Calculated properties

When boron substituting for carbon (BC) in Si2CGe (space group P3m1) (1 out of 9) is calculated with rVV10, the near-Fermi-level density of states (DOS, window half-width ≈ 0.4 eV) is 0.188 states/eV per atom.
When In3TeSeS (space group Cm) is calculated with DFT (LDA) (remark: doubtful: the gap is so narrow that the bands may be inverted), the directionally averaged hole effective mass (harmonic mean) is 0.085 m0.
Experiment gives HgTe (F-43m) an electron affinity of 5.5 eV. We ran DFT-PBE on HgTe(110) surface (space group F-43m) (11.5 Å thick) and found that its conduction band minimum below the vacuum level is 3.96 eV.
We ran DFT (LDA) on W2SeTe3 (space group C2/m) and found that its directionally averaged hole effective mass (harmonic mean) is 1.466 m0.
We ran PBE0 on a 2D sheet of NiO8ICl (space group R3) (2L) and found that its calculated energy gap is 4.20 eV.
We ran DFT-PBEsol on Mo2W(001) surface (space group Fmmm) (13.3 Å thick) and found that its near-Fermi-level density of states (DOS, window half-width ≈ 0.2 eV) is 0.765 states/eV per atom.
When LiNaH4N2(010) surface (space group Fdd2) (8.4 Å thick) is calculated with HSEsol, the calculated energy gap is 3.58 eV.
When Rb4HCl3(110) surface (space group P4/mmm) (9.7 Å thick) is calculated with PBE0@PBE, the conduction band minimum below the vacuum level is 0.51 eV.
When Al4PAsSb2 (space group P1) is calculated with DFT-PBEsol, the lattice parameter a is 4.148 Å, the unit-cell edge length b is 7.181 Å and the unit-cell parameter c is 7.210 Å.
We ran RPBE on a neutral antimony vacancy (VSb) (6-fold site) in Zn4Sr3Sb4 (space group C2/m) (33-atom supercell) and found that its near-Fermi-level density of states (DOS, window half-width ≈ 0.4 eV) is 0.299 states/eV per atom.
We ran PBE+D3(BJ) on a 2D sheet of HfNBr (space group Pmmn) (2L) and found that its VBM depth below vacuum is 6.09 eV.
We ran HSE03 on a sheet of MoAsF (space group R3m) (2 layers) (remark: doubtful) and found that its VBM depth below vacuum is 6.17 eV.
When AuSbTe2 (space group R3m) is calculated with PET-MAD-S 1.6 (machine-learned potential), the ΔEf is -0.06 eV per atom.
We ran PET-MAD-S 1.6 (machine-learned potential) on the (0001) surface of rhombohedral Sb (space group R-3m) (11.1 Å film) and found that its surface energy σ is 0.19 J m⁻².
We ran DFT-PBEsol on GeSi3C3Sn (space group Cm) and found that its lowest optical-branch frequency at the BZ center (negative for an imaginary mode) is 149.4 cm⁻¹.
We ran DFT-r2SCAN on a slab model of the (11-20) surface of Sn2PdAu (around 8 angstroms thick, outermost tin swapped out for indium) and found that its calculated energy gap is 0.00 eV.
We ran DFT-PBE on the (11-20) surface of SrPtAs (space group P63/mmc) (6.5 Å film) and found that its work function Φ is 3.61 eV.
When a slab model of the (110) surface of SrS (roughly 8 angstroms thick) is calculated with SCAN, the conduction band minimum below the vacuum level is 1.60 eV.
We ran MACE-MPA-0 (machine-learned potential) on K3B2Ta3O12 (space group P-62m) and found that its ΔEf is -2.81 eV per atom.
When gold substituting for cadmium (AuCd) in HgCdS2 (space group P-4m2) (1 out of 8) is calculated with DFT (LDA), the ΔE_sub is 2.00 eV.
When a neutral hafnium vacancy (VHf) in Hf2CSn MAX phase (32-atom host supercell, chemical potentials taken from the elemental phases) is calculated with SevenNet-0 (machine-learned potential), the formation energy E_f is 3.73 eV.
We ran PBE+D3(BJ) on a 2D sheet of Sn2ZrHfS8 (space group Pm) (number of layers: 1) and found that its VBM depth below vacuum is 6.57 eV.
We ran DFT-r2SCAN on AlCuNi(010) surface (space group Imm2) (5.0 Å thick) and found that its near-Fermi-level density of states (DOS, window half-width ≈ 0.2 eV) is 0.454 states/eV per atom.
We ran SCAN on iodine substituting for selenium (ISe) in Tl3AsSe3 (space group R3m) (1 out of 12) and found that its total magnetization of the cell is 1 Bohr magnetons and its largest atomic spin magnetic moment is 0.174 Bohr magnetons.
We ran DFT-PBEsol on a neutral O vacancy (next to 1 Ti) in tetragonal PbTiO3 (space group P4mm) (30-atom cell, from the pure elements) and found that its formation energy E_f is 4.97 eV.
We ran DFT-PBEsol on NbN (space group P-3m1) and found that its near-Fermi-level density of states (DOS, window half-width ≈ 0.4 eV) is 0.313 states/eV per atom.
When cubic ZrOS(001) surface (5.7 Å thick) is calculated with HSE06@PBE, the conduction band minimum below the vacuum level is 2.65 eV.
We ran DFT-PBE on Li2AgSb (space group Cmcm) and found that its GH is 19.05 GPa and its VRH-averaged elastic modulus E is 47.62 GPa.
We ran PET-MAD-S 1.6 (machine-learned potential) on BiVLiNaO6 (space group R3) and found that its GH is 35.31 GPa, its VRH-averaged elastic modulus E is 86.79 GPa, its C11 is 190.8 GPa, its C12 is 84.83 GPa, its C13 is 6.92 GPa and its C33 is 46.39 GPa.
Experimentally, Mg0.5Zn0.5O (alloy) has a band gap of 4.5 eV (film, metastable solid solution). When a neutral magnesium vacancy (VMg) in ZnMgO2 (space group P-4m2) (32-atom supercell) is calculated with optB88-vdW, the calculated largest gap near EF is 2.041 eV and the calculated E_gap (HOMO-LUMO) is 0.000 eV.
When the (001) surface of SiGe (space group C2/m) (13.4 Å film, hydrogen-capped) is calculated with DFT-PBEsol, the VBM depth below vacuum is 4.67 eV.
When the (110) surface of chalcopyrite Ga2PAs (space group I-42d) (13.7 Å film) is calculated with DFT-PBEsol, the average nearest-neighbour interatomic distance is 2.367 Å, the extent of the slab's atomic coordinates along the surface normal is 12.29 Å and the minimum interatomic distance is 2.317 Å.